Calculated properties

## bare Cu(111) vs. methylated a-SiO2 as a SiOCH model (2.8 nm⁻² Si-CH3, 1.4 nm⁻² OH), initial uptake of bis(ethylcyclopentadienyl)ruthenium after the inhibitor (diethylamino)trimethylsilane (100 Pa; a full layer wherever it stays), precursor pressure of 10 Pa
transition-state theory on optB88-vdW//r²SCAN+rVV10 (no better than guessing on published processes) results
remark: r2SCAN+rVV10 missed its lab check on sticking probabilities; first steps on ideal surfaces, not a film's selectivity; one patch of a glass that a learned potential made; the limits are for a further step that takes 1 s or no time; the slab may have a lower form; this approach missed its lab check on selectivity; uptake on Cu(111) may be too high
lower limit of log10 of the uptake rate on Cu(111) over that on SiOCH (150 °C): 18.2
lower limit of log10 of the uptake rate on Cu(111) over that on SiOCH (250 °C): 13.8
lower limit of log10 of the uptake rate on Cu(111) over that on SiOCH (350 °C): 11.3
upper limit of log10 of the uptake rate on Cu(111) over that on SiOCH (150 °C): 23.2
upper limit of log10 of the uptake rate on Cu(111) over that on SiOCH (250 °C): 17.2
upper limit of log10 of the uptake rate on Cu(111) over that on SiOCH (350 °C): 14.1